Calculated properties

Formula; Symmetry; System; Theory; Remark; Result
rhombohedral CaZnPt₃O₈; R3m; -; PBE; -; energy of formation -1.1 eV/atom
AgCdVO4; Pnma; -2.4% uniaxial strain along [001]; PBE; -; mean electron mass 0.94 m_e
hexagonal HfZrN₂; P-6m2; +1.6% axial strain along [1-100] at fixed cross-section; PBEsol; doubtful; mean Fermi velocity 4.708 10⁵ m/s
trigonal Cu₂InAlO₄; P-3m1; -; SevenNet-0+D3(BJ) (machine-learned potential); -; energy of formation -1.6 eV/atom
NaSr2LaTi4O12; P-42m; -0.8% biaxial strain in the (001) plane; revPBE+U; -; "energy relative to the unstrained cell 1.345 meV/atom; mean in-plane stress, positive in tension -2.237 GPa"
tetragonal Sr₂ScNbO₆; P4/mmm; -; PBE; doubtful; hole mass (harmonic mean over directions) 1.579 m_e
GeSb₂SeTe₃; -; nanosheet, +1.2% in-plane biaxial strain; PW91; doubtful; electron affinity 4.9 eV
trigonal ZrSi₇C₈; P3m1; -; GFN1-xTB (tight binding); -; volume 12 Å³/atom
rhombohedral In₃GaO₆; R3; -; PBE+D3(BJ); -; mean electron mass 0.15 m_e
monoclinic RuAs₄; P2₁/c; -; PET-MAD-S 1.6 (machine-learned potential); -; energy of formation -0.2 eV/atom
orthorhombic silicon(IV) oxide; Pna2₁; +1.2% [001] uniaxial strain; non-SCC DFTB (tight binding); -; "energy relative to the unstrained cell 0.461 meV/atom; uniaxial stress, positive in tension 0.901 GPa"
Hf2TiSe6; -; sheet, -1% uniaxial strain in its plane, at right angles to a shortest lattice vector; PBE; -; work function 5.2 eV
orthorhombic MgCdPCl; Pmm2; -; PBE; -; bulk modulus 30 GPa
hexagonal Cr₃C₂N; P-62m; (0001) in-plane biaxial strain of -1.6%; LDA (VWN); doubtful; density of states within about 0.2 eV of the Fermi level 0.403 states/eV per atom
orthorhombic Sr₂InVS₆; Pmm2; at 2 GPa; PBEsol0; -; calculated band gap 1.1 eV
trigonal VSnSe₄; P-3m1; -; PBE+D3(BJ); -; "density of states within about 0.2 eV of the Fermi level 0.432 states/eV per atom; spin polarisation near the Fermi level 69.43 %; largest spin moment on one atom 1.250 μB"